Simulation summary

[PBEsol ΔSCF on r2SCAN+rVV10 geometries] bare amorphous InGaZnO4, surface Ga atom (bonded to 4 O; 2.5 Å below the surface's top heavy atom) (remark: its lab check passed, but had no case like this; one small patch, and a learned potential made the glass; its calibration, in a metal, may not carry over): vacuum-referenced Ga 2p3/2 core-level binding energy calibrated against one experimental peak = 1122.51 eV